EuMgBi2 (Fmmm); WC; density of states within about 0.4 eV of the Fermi level 1.716 states/eV per atom; spin polarisation near the Fermi level 90.04 %; largest spin moment on one atom 6.736 μB
BaNiSnGe<sub>2</sub> (I4mm, No. 107), Co dopant on a Ni site, substituted fraction x = 1/5; BEEF-vdW; substitution energy 0.5 eV
RbNiC<sub>2</sub>N<sub>2</sub>Br (I4/mmm, No. 139), neutral Rb vacancy, 28-atom supercell, referenced to the pure elements; LDA (remark: doubtful: it includes the strain energy of another functional's geometry); formation energy 4.1 eV
ordered Sc<sub>0.25</sub>In<sub>0.25</sub>Ga<sub>0.5</sub>N (C2/m, No. 12), neutral Ga vacancy, 32-atom supercell, referenced to the pure elements; PBEsol (remark: doubtful); formation energy 5.3 eV
Ni<sub>2</sub>PtF<sub>8</sub>, (001)-oriented film, ~8 Å thick, indexed on the ordered crystal's axes; HISS (remark: not the ground state); calculated band gap 4.8 eV
IrRhZn4Si2 (P-6m2); SOGGA (remark: doubtful: it includes the strain energy of another functional's geometry); formation energy -0.4 eV/atom
NbAu2 (P6/mmm), Pb substituting for Nb, 1 in 9; MVS; density of states within about 0.4 eV of the Fermi level 0.472 states/eV per atom
BaNiGe(001) surface (Cmce, No. 64), slab thickness = 15.4 Å; MACE-MPA-0 (machine-learned potential); surface energy 0.9 J/m2
Al2MnWO8 (Cmmm), Mg substituting for Al, 1 in 4; PBEsol; substitution energy 2.5 eV
Au<sub>5</sub>Ag<sub>4</sub>In<sub>2</sub>(010) surface (Pbam, No. 55), slab thickness = 9.3 Å; PBEsol; mean distance to the nearest neighbour 2.808 Å; distance between the film's outermost nuclei 7.981 Å; shortest distance between two atoms 2.775 Å
Nb<sub>2</sub>CN (P-6m2, No. 187), neutral Nb vacancy (next to 6 N), 32-atom supercell; SOGGA; density of states within about 0.4 eV of the Fermi level 0.409 states/eV per atom
1T-TiS<sub>2</sub>, Ba dopant on a Ti site, 11.1% Ba doping; r2SCAN+D3(BJ) (remark: doubtful: a label or description may not fit the structure that was computed); mean distance from the doped site to its 6 nearest neighbours 3.078 Å
Sr6Pt2Pd (P-31m), (11-20) surface, 11.0 Å film; HSE06 (remark: doubtful: it includes the strain energy of another functional's geometry); surface energy 0.6 J/m2
Ba2Ag4Sn3Bi (P-4m2); r2SCAN+SOC; density of states within about 0.4 eV of the Fermi level 0.441 states/eV per atom
IrPtGe<sub>2</sub> (P2<sub>1</sub>/m, No. 11), neutral Ge vacancy (6-fold site), 32-atom supercell; HSE06; density of states within about 0.4 eV of the Fermi level 0.247 states/eV per atom
Ti5MnPt6 (Immm), (001) surface, 11.8 Å film; r2SCAN+rVV10 (remark: doubtful); density of states within about 0.2 eV of the Fermi level 0.812 states/eV per atom; spin polarisation near the Fermi level -3.69 %; largest spin moment on one atom 4.042 μB
W<sub>7</sub>Ag(010) surface (Cmmm, No. 65), slab thickness = 8.9 Å; PET-OMat-S (machine-learned potential); surface energy 2.7 J/m2
ZrTiSn (I4/mmm, No. 139); LDA; density of states within about 0.2 eV of the Fermi level 1.214 states/eV per atom; largest spin moment on one atom 0.001 μB
Hf<sub>2</sub>Ti<sub>3</sub>Al<sub>2</sub>C<sub>3</sub> (R-3m, No. 166), neutral antisite Al on the Ti sublattice (6-fold site), 40-atom supercell, referenced to the pure elements; PET-OMat-S (machine-learned potential); formation energy 3.1 eV
Rb<sub>2</sub>FeI<sub>4</sub> (P2<sub>1</sub>, No. 4), Te dopant on an I site (site 1 of 4), substituted fraction x = 1/16; r2SCAN; lattice constant a 7.792 Å; lattice constant b 8.269 Å; lattice constant c 10.34 Å; mean distance from the doped site to its nearest neighbour 2.449 Å; change in volume per atom -0.299 %
V8Ir (I4/mmm), (100) surface, 4.4 Å film; HSE06; calculated band gap 0.0 eV
Ti<sub>11</sub>PdIr<sub>4</sub> (Cc, No. 9), two widely spaced dopants; r2SCAN; density of states within about 0.4 eV of the Fermi level 1.071 states/eV per atom
Ag<sub>8</sub>PdZnAl<sub>2</sub> (P4mm, No. 99), intermediate pair configuration; HISS; density of states within about 0.4 eV of the Fermi level 0.232 states/eV per atom
Co<sub>4</sub>PdNi(11-20) surface (P3m1, No. 156), slab thickness = 7.6 Å; HSE06 (remark: doubtful: the run may have ended in a false, metastable or unconverged electronic or spin state); density of states within about 0.2 eV of the Fermi level 0.197 states/eV per atom; spin polarisation near the Fermi level 9.09 %; largest spin moment on one atom 2.172 μB